DFT results

[PBEsol] Mo2WCrO12 (P1) (remark: doubtful): mean electron effective mass = 1.28 m_e
[r2SCAN] Pt3Cs2S2Se2 (Fmm2) (remark: doubtful): mean electron effective mass = 0.98 m_e
[LDA] WMoSe4 (Pmma): mean electron effective mass = 0.59 m_e
[GLLB-SC] BiBr3 (C2/m), 2D slab, layer number N = 1: mean electron effective mass = 0.58 m_e